Simulation summary

DLPNO-CCSD(T)/CBS//B3LYP-D4 plus ωB97M-V/SMD solvation gives Si–O bond cleavage in Si(OH)₂F-OSi(OH)₃ (a cluster model of SiO₂) by HF together with H₃O⁺ in aqueous solution (3 additional explicit water molecules, 1 M preassociated etchant, associative pathway) (remark: this method missed its lab check) a free energy of the pre-reaction complex with respect to the isolated reactants at 25 °C of 29.5 kJ mol⁻¹, a Gibbs free energy of the first transition state (Si-F bond formation and H transfer) relative to the separated reactants at 25 °C of 47.9 kJ mol⁻¹, a free energy of intermediate 1 (adduct) at 25 °C with respect to the separated reactants of 34.7 kJ mol⁻¹, a ΔG of TS2 vs. separated reactants (H transfer, 25 °C) of 37.8 kJ mol⁻¹, a Gibbs free energy of the second intermediate (adduct) relative to the separated reactants at 25 °C of 33.4 kJ mol⁻¹ and a free energy of the third transition state (Si-O bond breaking) with respect to the isolated reactants at 25 °C of 35.7 kJ mol⁻¹.
LC-ωPBE-D3(BJ)/SMD//B3LYP-D4 gives the aqueous GeF₃-SnH₃ + HF₂⁻ reaction (Ge–Sn cleavage, GeSn cluster model) (3 added explicit waters, c(etchant) = 1 mol/L, along the associative path) (remark: this method missed its lab check) a free energy of the pre-reaction complex with respect to the isolated reactants at 25 °C of 31.5 kJ mol⁻¹, a Gibbs free energy of the first transition state (Ge-F bond formation and H transfer) relative to the separated reactants at 25 °C of 28.5 kJ mol⁻¹, a free energy of intermediate 1 (adduct) at 25 °C with respect to the separated reactants of 8.4 kJ mol⁻¹, a G(TS2) − G(separated reactants) for the Ge–F bond-forming and H-transfer step at 25 °C of 31.2 kJ mol⁻¹, a Gibbs free energy of the second intermediate (adduct) relative to the separated reactants at 25 °C of 28.5 kJ mol⁻¹ and a free energy of the third transition state (Ge-Sn bond breaking) with respect to the isolated reactants at 25 °C of 134.5 kJ mol⁻¹.
PBE0-D3(BJ)/SMD//B3LYP-D4 predicts that the oxidation by aqueous H₂SO₅ of the Si–Si bond in silicon modeled as a SiH₂(SiH₃)–SiH₃ cluster (1 mol dm⁻³ preassociated etchant, 3 further water molecules treated explicitly, oxidation in one elementary step) (remark: this method missed its lab check) has a free energy of the pre-reaction complex with respect to the isolated reactants at 25 °C of 31.8 kJ mol⁻¹, a Gibbs energy of the transition state relative to the separated reactants (2 Si-O bonds form, Si-Si breaks, O-O breaks and 2 H transfers, 25 °C) of 113.0 kJ/mol and a Gibbs energy ΔG of the post-reactive complex relative to the reactants at infinite separation (25 °C) of -447.4 kJ mol⁻¹.
ωB97M-V/C-PCM//B3LYP-D4 predicts that the aqueous cleavage of the Sn-N bond of Sn(OH)3-NHSn(OH)3 (a cluster model of the oxidised surface of a nitride of Sn) by HCl (3 further explicit waters, etchant at 1 mol/L, its parts already together, a path on which the metal first binds the new group) (remark: this method missed its lab check; includes the metal's uptake of water; the metal may hold too few waters; forms with a further bridge, which can be much lower, were left out) has a free energy of the pre-reaction complex with respect to the isolated reactants at 25 °C of -115.8 kJ mol⁻¹, a relative Gibbs energy of TS1 (Sn-Cl formation, 25 °C, separated reactants taken as zero) of -105.3 kJ mol⁻¹, a Gibbs free energy change from the separated reactants to the bond-intact intermediate bearing a new non-water ligand on the metal center at 25 °C of -141.0 kJ mol⁻¹, a Gibbs free energy of TS2 (Sn–N bond cleavage) relative to the separated reactants at 25 °C of -87.4 kJ mol⁻¹ and a Gibbs energy ΔG of the post-reactive complex relative to the reactants at infinite separation (25 °C) of -136.1 kJ mol⁻¹.